Q: What does PBEsol give for STe4Zn5(100) in Imm2 (thickness t = 4.2 Å)?
A: The ionization potential is 5.52 eV.

Task: estimate the HSEsol result for MgPb4Se5(100) in C2/m (thickness t = 12.2 Å).
Answer: ionization potential 4.74 eV

Q: What does r²SCAN give for Br6Hg3Se2Zr(001) in P21/c (thickness t = 20.3 Å)?
A: The ionization potential is 6.17 eV.

Task: estimate the r²SCAN result for AlAs3In2(100) in C2 (thickness t = 18.9 Å).
Answer: ionization potential 5.27 eV